Crystal, System, Method, Remark, Result
the reaction Rh(EtCp)(chd)* → Rh(EtCp)* + chd* on Rh(111) precovered with 7.6 O per nm², "1.57 nm² cell, chd: 1,3-cyclohexadiene", r2SCAN+rVV10//rev-vdW-DF2, "the same calculation in rev-vdW-DF2 missed its lab check on clean surfaces' barriers; the layer has a lower arrangement that the search missed; counts from the reactant's rearranged layer; the top may be too high, as its layer is in a higher form than the reactant's; the search may have missed a lower arrangement of the layer; any barrier to entering the layer is left out; DFT didn't follow the whole path; the slab's lower magnetic state isn't used", transition-state energy relative to the gas-phase reactant -0.68 eV
"(0001) face of wurtzite-structure ZnO after hydroxylation, carrying 5.6 OH bridges per nm²", "O atom (in ClHOSn; bonded to H and Sn, and to Zn of the surface; donating an H bond to O) of the adsorbed product of the step O-SnCl3* + H2O → O-SnCl2(OH)* + HCl (earlier: SnCl4 binds at O-H and loses Cl as HCl), areal coverage of 0.92 per square nanometer", r2SCAN ΔSCF on r2SCAN+rVV10 geometries, not checked against measurements; the slab has an unscreened polarization field; the product may have lower forms, XPS chemical shift of O 1s vs. O bonded to 2 H in H2O(g) -5.46 eV; O 1s initial-state shift vs. O bound to 2 H in H2O(g) -1.84 eV; final-state effect on the O 1s core-electron binding energy shift from O bonded to 2 H in gaseous H2O -3.62 eV
amorphous In-Ga-Zn oxide (In:Ga:Zn = 2:1:3), "O atom (bonded to 1 In and 3 Zn; 3.35 Å from the defect) at an O vacancy with one H 3.6 Å away (charge -1; as H on metal; the missing O was bonded to 1 In, 2 Ga and 1 Zn; the metals nearest to the vacant site are Ga at 1.3 Å, In at 1.7 Å, Zn at 2.7 Å, Ga at 3.1 Å and Zn at 3.3 Å)", DFT-r2SCAN, "such values missed their lab check; a learned potential made the glass; metals trap two of the electrons, and in HSE06 such forms are almost never as stable as charge +1", ¹⁷O C_Q -3.24 MHz; electric field gradient asymmetry parameter 0.51
clean Ir(111), "reaction CoCp2 → Co(C5H5)* + C5H5* (dissociative adsorption), in-plane supercell area 1.02 nm²", rev-vdW-DF2//r2SCAN+rVV10, r2SCAN+rVV10 missed its lab check on barriers; a higher saddle may lie on the way; its electronic state is in doubt; the saddle covers only a later part of the step; the saddle covers only part of the step; the saddle may be that of another motion, barrier for the reverse reaction 2.76 eV